zircon-type ScVO4 was studied in DD-RSH-CAM, where its calculated excess of the least direct gap over the band gap by DD-RSH-CAM equals 0.00 eV.

NaGaTe2 (space group I4/mcm) was studied in DD-RSH-CAM with spin-orbit coupling, where its calculated excess of the least direct gap over the band gap by DD-RSH-CAM equals 0.26 eV.

Within DD-RSH-CAM with spin-orbit coupling, GaAl2N3 (space group Cm, monoclinic) is found to have a calculated excess of the least direct gap over the band gap by DD-RSH-CAM of 0.00 eV.

SrZn4O5 (space group P63mc, hexagonal) was studied in DD-RSH-CAM with spin-orbit coupling, where its calculated excess of the least direct gap over the band gap by DD-RSH-CAM equals 0.00 eV.

Within DD-RSH-CAM with spin-orbit coupling, ordered Mg0.5Zn0.5O (space group P3m1, trigonal) is found to have a calculated excess of the least direct gap over the band gap by DD-RSH-CAM of 0.00 eV.

Within DD-RSH-CAM with spin-orbit coupling, CuGa5Se8 (space group C2) is found to have a calculated excess of the least direct gap over the band gap by DD-RSH-CAM of 0.00 eV.

Within DD-RSH-CAM with spin-orbit coupling, PbC2O4 (space group P-1, triclinic) is found to have a calculated excess of the least direct gap over the band gap by DD-RSH-CAM of 0.02 eV.

Within DD-RSH-CAM with spin-orbit coupling, In3AsSe6 (space group Pm, monoclinic) is found to have a calculated excess of the least direct gap over the band gap by DD-RSH-CAM of 0.47 eV.

HfOS (space group P4/nmm, tetragonal) was studied in DD-RSH-CAM with spin-orbit coupling, where its calculated excess of the least direct gap over the band gap by DD-RSH-CAM equals 0.00 eV.

SiTeS (space group C2/m, monoclinic) was studied in DD-RSH-CAM with spin-orbit coupling, where its calculated excess of the least direct gap over the band gap by DD-RSH-CAM equals 0.40 eV.

Within DD-RSH-CAM with spin-orbit coupling, ZnO is found to have a calculated excess of the least direct gap over the band gap by DD-RSH-CAM of 0.00 eV.

xenotime YPO4 (space group I41/amd) was studied in DD-RSH-CAM with spin-orbit coupling, where its calculated excess of the least direct gap over the band gap by DD-RSH-CAM equals 0.03 eV.

Within DD-RSH-CAM with spin-orbit coupling, HgCd2SeS2 (space group Cmc21, orthorhombic) is found to have a calculated excess of the least direct gap over the band gap by DD-RSH-CAM of 0.00 eV.

Within DD-RSH-CAM, Be2PN3 (space group Cmc21, orthorhombic) is found to have a calculated excess of the least direct gap over the band gap by DD-RSH-CAM of 0.13 eV.